Simulation summary

compound & space group & system & method & remark & result \\
\hline
titanium(III) nitride & Fm$\bar{3}$m, No. 225 & freestanding [110]-oriented nanowire, 0.98 nm in diameter,, wire stoichiometry Ti$_{12}$N$_{12}$, 24 atoms in the 1D unit cell & PBEsol on rescaled r2SCAN geometries & not checked against measurements & E − E$_{bulk}$ per atom at 0 K 0.712 eV/atom; (E − E$_{bulk}$)/A at 0 K (A the nominal surface area) 3.00 J/m^2 \\
bare Cu(111) & - & reaction Zr(NMe2)4 → C8H23N4Zr* + H* (by C-H scission; Zr(NMe2)4 = tetrakis(dimethylamido)zirconium) at a full inhibitor layer of butanethiol (bound by BuSH → C4H9S* + ½ H2; 6.1 per nm²), less one molecule per cell,, 1.48 nm² cell, gas at 10 Pa & transition-state theory on rev-vdW-DF2//r2SCAN+rVV10 & not checked against measurements; a product has no bond to the surface, and might desorb; with estimated vibrations & common logarithm of the rate coefficient for the reverse process (per second) at 250 °C 0.1 \\
tBuOH adsorbed on α-cristobalite SiO2(101) with 2.4 OSiMe3 and 2.4 OH per nm² & - & molecular adsorbate, areal density 0.61 nm⁻² & rev-vdW-DF2//r2SCAN+rVV10 & not checked against measurements; distant slab atoms move, so it may depend on the cell's size; one of several forms of this termination & ΔE$_{ads}$ (negative means binding) -0.55 eV \\
2×1-reconstructed Si$_{0.5}$Ge$_{0.5}$(100) surface, one H per dimer atom & - & etch step (*Si)2(*SiH)GeH + H(g) → (*Si)(*SiH)GeH2 + *Si• (H• breaking the Ge-Si back bond, from the Ge side), 1.22 nm² cell, Ge site starting with one 1.54 Å bond to H and 2.40, 2.41 and 2.44 Å bonds to Si & r2SCAN+rVV10 & not checked against measurements; one random arrangement of the alloy & E(product) − E(separated reactants) -0.89 eV \\
one tin atom on free-standing monolayer 1H-WSe$_{2}$ with a vacancy of one tungsten and all its six selenium neighbours & - & where the atom settles on the sheet & r2SCAN+rVV10 & - & Sn Bader charge -0.12 e; m$_{Hirshfeld}$(Sn) 0.03 μB; total magnetic moment 2 μB; distance of closest approach between Sn and W atoms 3.06 angstrom \\
elemental ruthenium & P6$_{3}$/mmc, No. 194 & O diffusing interstitially & r2SCAN+rVV10 on rescaled r2SCAN geometries & the same calculation in r2SCAN missed its lab check on diffusivities; reaching this path from the most stable site may cost more & migration energy E$_{m}$ along [001] excluding zero-point energy 1.14 eV; E$_{m}$ along [001] (incl. r2SCAN ZPE) 1.11 eV \\
a free-standing (001) film of 4 cation layers cut from polar orthorhombic (Pca21) HfO2 & - & polar axis c, with 2 × (O replaced by 2 F) on each face per 26 Å² cell, faces named by its polarization as cut & r2SCAN+rVV10 & not checked against measurements; the film left that phase as it relaxed, and what it became depends on the search & excess stress per surface in the direction of the 5.01 Å cell edge (positive values tensile) -3.37 N/m; excess in-plane normal force per unit width per face perpendicular to the 5.01 Å cell edge (positive in tension) -4.09 N/m; excess shear stress abs(σ$_{12}$) per slab surface (axis 1 along the 5.01 Å lattice vector) 0.01 N/m \\
dissociation of adsorbed CH$_{2}$CH into C$_{2}$H$_{2}$* and H* on Si-terminated TaSi$_{2}$(10$\bar{1}$2) & - & - & harmonic transition-state theory on rev-vdW-DF2 & this method missed its lab check on barriers & log10 of the forward rate constant in s⁻¹ at 200 °C 7.3; log10 of the forward rate constant in s⁻¹ at 300 °C 8.2; log10 of the forward rate constant in s⁻¹ at 400 °C 8.9; lg(k$_{rev}$/s⁻¹) at 300 °C, site-normalised, unit coverages 7.3 \\
I atom loss from gaseous MoO$_{2}$I$_{2}$ to form MoO$_{2}$I & - & - & PBE0-D3(BJ)//ωB97X-D3(BJ) & not checked against measurements & bond cleavage energy at 0 K 2.93 eV \\
In$_{2}$O$_{3}$ with an amorphous structure & - & random O atom, defectless & LAK with a full core hole on r2SCAN geometries & such values missed their lab check; a learned potential made the glass & mean O K-edge absorption onset over 32 sites (cross-section threshold 0.25 Mb, 1 eV broadening, calibrated to the measured ZnO peak) 531.48 eV; lowest O K-edge XAS onset energy among 32 sites (at a cross section of 0.25 Mb, broadened by 1 eV, aligned to the experimental ZnO peak) 530.98 eV; O K-edge XAS leading-edge position at a cross section of 0.25 Mb, maximum over 32 absorbing sites, with 1 eV broadening and energies calibrated to the measured ZnO peak 531.94 eV; O K-edge NEXAFS onset scatter (1σ, N = 32 sites) 0.29 eV; ⟨E$_{onset}$⟩ of the O K edge (mean of 13 sites coordinated to 3 In, σ$_{abs}$ = 0.25 Mb, broadening 1 eV, aligned to exp. ZnO peak) 531.24 eV; ⟨E$_{onset}$⟩ of the O K edge (mean of 19 sites coordinated to 4 In, σ$_{abs}$ = 0.25 Mb, broadening 1 eV, aligned to exp. ZnO peak) 531.64 eV \\
gas-phase dissociative ionization e⁻ + SnMe(OH) → SnMe⁺ + OH + 2 e⁻ & - & - & B2GP-PLYP-D3(BJ)//ωB97X-D3(BJ) & not checked against measurements & thermodynamic threshold (T = 0 K) 10.66 eV \\
MeOH adsorbed on bare InP(110) & - & coverage 0.68 per nm², intact & r2SCAN+rVV10 & - & substrate deformation energy E$_{def}$,sub 0.08 eV; E$_{def}$(adsorbate) 0.03 eV; adsorbate-surface interaction energy relative to the deformed fragments -1.13 eV; nonlocal correlation contribution to the adsorption energy (dispersion) -0.16 eV; ΔE$_{ZPE}$ on adsorption 0.04 eV; highest-frequency harmonic mode of the adsorbate 3486 cm^-1 \\
loss of one I atom from adsorbed Al(C$_{2}$H$_{5}$)I to the surface, forming Al(C$_{2}$H$_{5}$)* and I*, on Al-terminated CuAl$_{2}$(001) (θ phase) & - & - & r2SCAN+rVV10//rev-vdW-DF2 & this method puts whole depositions too far uphill & ΔE of reaction with adsorbates at infinite separation -0.01 eV \\
CHCHCHCHCH adsorbed on the Co/Si-terminated CoSi(100) surface & - & - & rev-vdW-DF2 & - & net atoms-in-molecules (AIM) charge of the adsorbate -1.61 e; work function shift on adsorption at 1 adsorbate per 1.17 nm² -0.37 eV; harmonic ν$_{max}$ of the adsorbate 3041 cm^-1 \\
wz-AlN:Mg,Ti with 16.7% Mg and 16.7% Ti as percentages of all cation sites & - & film orientation (0001), +2% biaxial strain, single quasi-random Al$_{32}$Mg$_{8}$Ti$_{8}$N$_{48}$ supercell, mono-domain & r²SCAN & not checked against measurements & piezoelectric tensor component e$_{33}$ 2.51 C/m2; piezoelectric tensor component e$_{31}$ -0.47 C/m2; piezoelectric tensor component e$_{15}$ -0.09 C/m2; substrate-clamped piezoelectric coefficient (e$_{31}$,f) -1.94 C/m2 \\
loss of one Cl atom from adsorbed AlCl$_{2}$ to the Al/Rh-terminated RhAl(110) surface, leaving AlCl* and Cl* & - & - & RPBE//rev-vdW-DF2 & this method puts whole depositions too far uphill & ΔE of reaction with adsorbates at infinite separation 0.03 eV \\